At the r2SCAN+rVV10 level, an O vacancy at the 180° domain wall on (010) in polar orthorhombic (Pca2₁) HfO₂ (with the tetragonal pattern kept and the polar layers in register, at -2% biaxial strain across the polar axis, charge +2, defect at (0.25, 0.75, 0.25) of the non-polar parent's cell, 3-fold O site, one defect per 52 Å² of wall) (remark: not checked against measurements; the two domains differ here, though by symmetry they shouldn't; the periodic cell distorts the wall's potential step; the wall slides freely from some places; the wall is held partway through a step, so it depends on the defects' spacing; uncorrected for its images' field, which can attract the wall) shows a binding energy to the wall (positive if they attract) of 0.808 eV.